MnO₅Si₂ (space group C2/c), Al replacing Si (4-fold site), 1-in-8 replacement by PBEsol → calculated largest energy gap near the Fermi level 1.405 eV, calculated energy gap between occupied and unoccupied states 0.000 eV
AlIn₂P₃ (space group P3m1), neutral vacancy on the Al sublattice, simulation box of 24 atoms by HSE06 (remark: doubtful: the moment doesn't fit the electron count, so bands are partly filled on this k-mesh) → calculated largest energy gap near the Fermi level 0.789 eV, calculated energy gap between occupied and unoccupied states 0.000 eV, net spin magnetization integrated over the cell 2 μB, largest single-site spin moment (m_max) 0.277 μB
WMoSe2Te2 (space group P-6m2), neutral Se vacancy, 24-atom cell by r²SCANh → calculated largest energy gap near the Fermi level 0.713 eV, calculated energy gap between occupied and unoccupied states 0.713 eV
Li2TiGeO5 (space group P4/nmm), Al substituting for Ge, 1 in 4 by PBEsol → calculated largest energy gap near the Fermi level 3.690 eV, calculated energy gap between occupied and unoccupied states 0.000 eV
zinc metasilicate (space group Imm2), P replacing O (site 3 of 4), 1-in-30 replacement by r²SCAN+D3(BJ) → calculated largest energy gap near the Fermi level 1.065 eV, calculated energy gap between occupied and unoccupied states 1.065 eV
CdS₃SeZn₃ (space group P3m1), Mg replacing Zn (next to 4 S), (0001) biaxial strain ε_∥ = +3% (ordered-cell indexing), 1 of 12 sublattice sites by PBE0@PBE → calculated largest energy gap near the Fermi level 3.239 eV, calculated energy gap between occupied and unoccupied states 3.239 eV
AlBN₂ (space group Pmc2₁) by HSE06+D3(BJ) → calculated largest energy gap near the Fermi level 5.411 eV, calculated energy gap between occupied and unoccupied states 5.411 eV
SrMg2Bi2 (space group P-3m1), neutral Mg vacancy, 30-atom cell by r2SCAN (remark: doubtful) → calculated largest energy gap near the Fermi level 0.997 eV
Cu₂GaO₄Sc (space group P3̄m1), neutral vacancy on the Ga sublattice, simulation box of 32 atoms by PW91 → calculated largest energy gap near the Fermi level 1.515 eV, calculated energy gap between occupied and unoccupied states 0.000 eV
phosphorus, substitutional Ge in a sheet, 1-in-32 replacement by r2SCAN → calculated largest energy gap near the Fermi level 0.853 eV, calculated energy gap between occupied and unoccupied states 0.848 eV
beta-gallium(II) sulfide by HSE06 → calculated largest energy gap near the Fermi level 2.346 eV, calculated energy gap between occupied and unoccupied states 2.346 eV; vs lab value: band gap = 2.5 eV
zinc chromite (space group I4₁/amd) by PBE0 → calculated largest energy gap near the Fermi level 4.976 eV, calculated energy gap between occupied and unoccupied states 4.976 eV, largest single-site spin moment (m_max) 2.892 μB